Formula & Space group & Method & Remark & Result \\
\hline
Na$_4$WO$_5$ & P$\bar{1}$ & r2SCAN+rVV10 & - & cell volume per atom 12 Å³ per atom \\
Nd3Cu4Ge4 & Immm & DFT (r2SCAN) & 4f moments left out & magnetic moment 0.0 μB/atom \\
Ba$_{12}$Ru$_3$VO$_{28}$ & P1 & hybrid DFT (HSE06) & - & theoretical VBM–CBM gap 0.5 eV \\
Zn$_8$InO$_5$(BO$_3$)$_2$(OH)$_3$ & C2 & r2SCANh & - & formation enthalpy -1.6 eV per atom \\